B3LYP-D4/C-PCM gives the aqueous cleavage of the Si-Si bond of SiH2(OH)-SiH3 (a cluster model of silicon) by OH⁻ with N(CH3)4⁺ (3 further explicit waters, etchant at 1 mol/L, its parts already together, associative path) (remark: this method missed its lab check) a ΔG(lower → upper point) at T = 25 °C using the barrier-determining pair from ωB97M-V of 66.6 kJ/mol.

B3LYP-D4/C-PCM predicts that Si-Si bond cleavage in SiH(SiH₃)₂-SiH₃ (a cluster model of silicon) by HF in aqueous solution (4 additional explicit water molecules, 1 M etchant, associative mechanism) (remark: this method missed its lab check) has a ΔG(lower → upper point) at T = 25 °C using the barrier-determining pair from ωB97M-V of 139.4 kJ/mol.

B3LYP-D4/C-PCM gives Ga–N bond cleavage in GaF₂(H₂O)-NHGa(OH)₂(H₂O) (a cluster model of GaN) by HF₂⁻ in aqueous solution (3 added explicit waters, c(etchant) = 1 mol/L, via initial addition of the new group to the metal) (remark: this method missed its lab check; rough, as its top isn't a saddle; the metal has fewer neighbors than in many solids, so may react far more easily than its film; the metal may hold too few waters; ωB97M-V's barriers on metals are below measured ones; forms with a further bridge, which can be much lower, were left out) a ΔG(lower → upper point) at T = 25 °C using the barrier-determining pair from ωB97M-V of 69.1 kJ/mol.

B3LYP-D4/C-PCM predicts that HF attack on a Zr(OH)F₂-OZr(OH)₃ cluster representing ZrO₂ with Zr–O bond rupture in aqueous medium (3 added explicit waters, c(etchant) = 1 mol/L, via initial addition of the new group to the metal) (remark: this method missed its lab check; the metal has fewer neighbors than in many solids, so may react far more easily than its film; the metal may hold too few waters; ωB97M-V's barriers on metals are below measured ones; forms with a further bridge, which can be much lower, were left out) has a ΔG(lower → upper point) at T = 25 °C using the barrier-determining pair from ωB97M-V of 52.9 kJ/mol.

B3LYP-D4/C-PCM gives the aqueous oxidation of the Ge-Si bond of Ge(OSiH3)3-SiH3 (a cluster model of SiGe under its native oxide) by HO2⁻ (3 further explicit waters, etchant at 1 mol/L, multistep oxidation) (remark: this method missed its lab check; another path, with a much lower barrier, may be taken instead; ωB97M-V's barriers for Ge and SiGe are far above those from measured etch rates) a ΔG(lower → upper point) at T = 25 °C using the barrier-determining pair from ωB97M-V of 49.5 kJ/mol.

B3LYP-D4/C-PCM predicts that the aqueous cleavage of the Si-O bond of SiF3-OGa(OH)2(H2O) (a cluster model of a silicate of Ga) by OH⁻ (3 further explicit waters, etchant at 1 mol/L, associative path) (remark: this method missed its lab check; the vibrations don't confirm a saddle; the metal has fewer neighbors than in many solids, so may react far more easily than its film; the metal may hold too few waters; forms with a further bridge, which can be much lower, were left out) has a ΔG(lower → upper point) at T = 25 °C using the barrier-determining pair from ωB97M-V of 36.4 kJ/mol.

B3LYP-D4/C-PCM predicts that the SiH(SiH₃)F-SiH₃ silicon model cluster with its Si-Si bond oxidized by H₂O₂ + F⁻ in aqueous solution (1 mol dm⁻³ preassociated etchant, 3 further water molecules treated explicitly, oxidation in more than one elementary step) (remark: this method missed its lab check) has a ΔG(lower → upper point) at T = 25 °C using the barrier-determining pair from ωB97M-V of 32.5 kJ/mol.

B3LYP-D4/C-PCM gives the aqueous cleavage of the Ge-H bond of GeH2(GeH3)-H (a cluster model of germanium) by F⁻ with NH4⁺ (reactants plus 3 explicit H2O, preformed etchant complex conc. 1 M, direct non-adduct route) (remark: this method missed its lab check; ωB97M-V's barriers for Ge and SiGe are far above those from measured etch rates) a ΔG(lower → upper point) at T = 25 °C using the barrier-determining pair from ωB97M-V of 149.7 kJ/mol.

B3LYP-D4/C-PCM predicts that Si nitride Si-N scission by HF (Si(OH)₃-NH₂ cluster, aqueous phase) (6 additional explicit water molecules, 1 M etchant, associative mechanism) (remark: this method missed its lab check; ωB97M-V's Si-N barriers are far below those from measured etch rates) has a ΔG(lower → upper point) at T = 25 °C using the barrier-determining pair from ωB97M-V of 39.8 kJ/mol.

B3LYP-D4/C-PCM gives the aqueous oxidation of the Si-H bond of Si(SiH3)3-H (a cluster model of silicon) by H2O2 with HF (3 further explicit waters, etchant at 1 mol/L, its parts already together, one-step oxidation) (remark: this method missed its lab check) a ΔG(lower → upper point) at T = 25 °C using the barrier-determining pair from ωB97M-V of 135.8 kJ/mol.

B3LYP-D4/C-PCM predicts that the aqueous peroxyacetic-acid oxidation of the Si-C bond in the SiC-or-SiCO model cluster Si(OH)₂F-CH₂SiH₃ (extra explicit H2O: 3, etchant: 1 mol/L, reaction type: multistep oxidation) (remark: this method missed its lab check) has a ΔG(lower → upper point) at T = 25 °C using the barrier-determining pair from ωB97M-V of 121.4 kJ/mol.

B3LYP-D4/C-PCM gives the aqueous cleavage of the Ge-O bond of Ge(GeH3)(OH)2-OGeH3 (a cluster model of germanium's native oxide) by F⁻ (3 additional explicit water molecules, 1 M etchant, associative mechanism) (remark: this method missed its lab check) a ΔG(lower → upper point) at T = 25 °C using the barrier-determining pair from ωB97M-V of 76.9 kJ/mol.

B3LYP-D4/C-PCM gives Si–O bond cleavage in Si(OH)₂F-OSiH₃ (a cluster model of SiO₂) by OH⁻ in aqueous solution (4 additional explicit water molecules, 1 M etchant, associative mechanism) (remark: this method missed its lab check) a ΔG(lower → upper point) at T = 25 °C using the barrier-determining pair from ωB97M-V of 72.0 kJ/mol.

B3LYP-D4/C-PCM predicts that the aqueous cleavage of the Si-Si bond of SiH2(SiH3)-SiH3 (a cluster model of silicon) by water (no further explicit waters, etchant at 1 mol/L, direct path with no adduct) (remark: this method missed its lab check) has a ΔG(lower → upper point) at T = 25 °C using the barrier-determining pair from ωB97M-V of 190.3 kJ/mol.

B3LYP-D4/C-PCM predicts that the aqueous-phase Si–O bond cleavage of Si(NH₂)₃–OSiH₃ (silicon oxynitride cluster) by F⁻ in the presence of NH₄⁺ (associative mechanism, 3 additional explicit waters, preformed etchant complex at 1 mol/L) (remark: this method missed its lab check; probably overstates the barrier, as another protonated group would leave first) has a ΔG(lower → upper point) at T = 25 °C using the barrier-determining pair from ωB97M-V of 50.9 kJ/mol.

B3LYP-D4/C-PCM gives the aqueous cleavage of the W-O bond of WO2(OH)-OWO2OH (a cluster model of WO3) by H3PO4 (2 further explicit waters, etchant at 1 mol/L, a path on which the metal first binds the new group) (remark: this method missed its lab check; the metal has fewer neighbors than in many solids, so may react far more easily than its film; the metal may hold too few waters; ωB97M-V's barriers on metals are below measured ones; forms with a further bridge, which can be much lower, were left out) a ΔG(lower → upper point) at T = 25 °C using the barrier-determining pair from ωB97M-V of 11.2 kJ/mol.

B3LYP-D4/C-PCM predicts that the aqueous cleavage of the Si-O bond of Si(CH3)(OH)2-OSi(OH)3 (a cluster model of a low-k organosilicate) by two HF (3 further explicit waters, etchant at 1 mol/L, its parts already together, associative path) (remark: this method missed its lab check) has a ΔG(lower → upper point) at T = 25 °C using the barrier-determining pair from ωB97M-V of 60.7 kJ/mol.

B3LYP-D4/C-PCM gives the oxidation of the Si-Si bond in the SiGe cluster model Si(OH)₃-Si(GeH₃)₃ by aqueous H₂O₂ (extra explicit H2O: 3, etchant: 1 mol/L, reaction type: multistep oxidation) (remark: this method missed its lab check) a ΔG(lower → upper point) at T = 25 °C using the barrier-determining pair from ωB97M-V of 87.6 kJ/mol.

B3LYP-D4/C-PCM gives Ge-Si bond oxidation by H₂O₂ + NH₃ in water (SiGe, cluster model Ge(SiH₃)(OH)₂-SiH₃) (1 mol dm⁻³ preassociated etchant, 3 further water molecules treated explicitly, oxidation in more than one elementary step) (remark: this method missed its lab check; ωB97M-V's barriers for Ge and SiGe are far above those from measured etch rates) a ΔG(lower → upper point) at T = 25 °C using the barrier-determining pair from ωB97M-V of 40.5 kJ/mol.

B3LYP-D4/C-PCM predicts that SiGe oxide etching by aqueous HF plus H₃O⁺ (cluster Ge(OH)F₂-OSiH₃, Ge-O bond broken) (associative mechanism, 3 additional explicit waters, preformed etchant complex at 1 mol/L) (remark: this method missed its lab check) has a ΔG(lower → upper point) at T = 25 °C using the barrier-determining pair from ωB97M-V of 44.2 kJ/mol.

B3LYP-D4/C-PCM predicts that HF₂⁻-mediated Ti–O bond cleavage in the Ti(OH)₃-OSi(OH)₃ cluster model of titanium silicate in aqueous solution (3 added explicit waters, c(etchant) = 1 mol/L, via initial addition of the new group to the metal) (remark: this method missed its lab check; the metal has fewer neighbors than in many solids, so may react far more easily than its film; the metal may hold too few waters; ωB97M-V's barriers on metals are below measured ones; forms with a further bridge, which can be much lower, were left out) has a ΔG(lower → upper point) at T = 25 °C using the barrier-determining pair from ωB97M-V of 12.8 kJ/mol.

B3LYP-D4/C-PCM gives the aqueous cleavage of the Si-Sb bond of Si(OH)3-SbH2 (a cluster model of antimony-doped silicon) by water (associative route in pure H₂O, 3 explicit waters in addition to the reactants) (remark: this method missed its lab check) a ΔG(lower → upper point) at T = 25 °C using the barrier-determining pair from ωB97M-V of 75.7 kJ/mol.

B3LYP-D4/C-PCM gives In–As bond cleavage in In(OH)₂(H₂O)-AsH₂ (a cluster model of InAs) by OH⁻ in aqueous solution (with 6 extra water molecules treated explicitly, 1 mol L⁻¹ etchant, via hydrolysis) (remark: this method missed its lab check; the metal has fewer neighbors than in many solids, so may react far more easily than its film; the metal may hold too few waters; ωB97M-V's barriers on metals are below measured ones) a ΔG(lower → upper point) at T = 25 °C using the barrier-determining pair from ωB97M-V of 119.2 kJ/mol.

B3LYP-D4/C-PCM predicts that Ge–O bond cleavage in Ge(OH)₃-OSiH₃ (a cluster model of SiGe oxide) by aqueous OH⁻ (microsolvated with 1 extra H2O, 1 mol·L⁻¹ etchant, associative (via adduct)) (remark: this method missed its lab check; with so few waters the barrier may be far off) has a ΔG(lower → upper point) at T = 25 °C using the barrier-determining pair from ωB97M-V of 27.7 kJ/mol.

B3LYP-D4/C-PCM predicts that H₃PO₄ attack on a Si(NH₂)₃-N(CH₃)SiH₃ cluster representing SiCN with Si–N bond rupture in aqueous medium (3 additional explicit water molecules, 1 M etchant, associative mechanism) (remark: this method missed its lab check; probably overstates the barrier, as another protonated group would leave first; ωB97M-V's Si-N barriers are far below those from measured etch rates) has a ΔG(lower → upper point) at T = 25 °C using the barrier-determining pair from ωB97M-V of 34.5 kJ/mol.

B3LYP-D4/C-PCM gives In–O bond scission in In(OH)F(H₂O)-OIn(OH)₂(H₂O), a molecular model of In₂O₃, via acidic hydrolysis with H₃O⁺ in water (with 3 extra water molecules treated explicitly, 1 mol L⁻¹ etchant, via hydrolysis) (remark: this method missed its lab check; the metal has fewer neighbors than in many solids, so may react far more easily than its film; the metal may hold too few waters; ωB97M-V's barriers on metals are below measured ones; forms with a further bridge, which can be much lower, were left out) a ΔG(lower → upper point) at T = 25 °C using the barrier-determining pair from ωB97M-V of 36.6 kJ/mol.

B3LYP-D4/C-PCM gives the aqueous oxidation of the Ge-Si bond of GeH2-Si on an edge of a ten-atom cage cut from silicon and capped with H, as on a (100) face, with Si elsewhere (a cluster model of SiGe) by peracetic acid (extra explicit H2O: 3, etchant: 1 mol/L, reaction type: multistep oxidation) (remark: this method missed its lab check; ωB97M-V's barriers for Ge and SiGe are far above those from measured etch rates) a ΔG(lower → upper point) at T = 25 °C using the barrier-determining pair from ωB97M-V of 114.0 kJ/mol.

B3LYP-D4/C-PCM predicts that the reaction Ti(OH)₃-OTi(OH)₃ + CH3COOH (aq, Ti-O cleavage, TiO₂ cluster model) (3 added explicit waters, c(etchant) = 1 mol/L, via initial addition of the new group to the metal) (remark: this method missed its lab check; rough, as its top isn't a saddle; B3LYP-D4 and ωB97M-V disagree, so the saddle may be misplaced; the metal has fewer neighbors than in many solids, so may react far more easily than its film; the metal may hold too few waters; ωB97M-V's barriers on metals are below measured ones; forms with a further bridge, which can be much lower, were left out) has a ΔG(lower → upper point) at T = 25 °C using the barrier-determining pair from ωB97M-V of 11.1 kJ/mol.

B3LYP-D4/C-PCM predicts that the aqueous cleavage of the Si-O bond of Si(CH3)2(OH)-OSi(OH)3 (a cluster model of a low-k organosilicate) by OH⁻ with N(CH3)4⁺ (3 further explicit waters, etchant at 1 mol/L, its parts already together, associative path) (remark: this method missed its lab check) has a ΔG(lower → upper point) at T = 25 °C using the barrier-determining pair from ωB97M-V of 102.1 kJ/mol.

B3LYP-D4/C-PCM gives the Ti-N bond-breaking reaction in wet etching of an oxidized titanium nitride surface (modeled as the cluster TiF₃-NHTi(OH)₃) by aqueous HF₂⁻ (3 added explicit waters, c(etchant) = 1 mol/L, via initial addition of the new group to the metal) (remark: this method missed its lab check; the metal has fewer neighbors than in many solids, so may react far more easily than its film; the metal may hold too few waters; ωB97M-V's barriers on metals are below measured ones; forms with a further bridge, which can be much lower, were left out) a ΔG(lower → upper point) at T = 25 °C using the barrier-determining pair from ωB97M-V of 37.0 kJ/mol.

B3LYP-D4/C-PCM predicts that HO₂⁻ cleavage of the Si–N bond in Si(NH₂)₂(OH)–NH₂ (Si3N4 cluster model) in aqueous solution, without O–O bond scission (3 additional explicit water molecules, 1 M etchant, associative mechanism) (remark: this method missed its lab check; ωB97M-V's Si-N barriers are far below those from measured etch rates) has a ΔG(lower → upper point) at T = 25 °C using the barrier-determining pair from ωB97M-V of 41.8 kJ/mol.

B3LYP-D4/C-PCM gives aqueous-phase rupture of the Si-H bond of the Si model Si(SiH₃)F₂-H by OH⁻ accompanied by N(CH₃)₄⁺ (associative mechanism, 3 additional explicit waters, preformed etchant complex at 1 mol/L) (remark: this method missed its lab check; another path, with a much lower barrier, may be taken instead) a ΔG(lower → upper point) at T = 25 °C using the barrier-determining pair from ωB97M-V of 71.6 kJ/mol.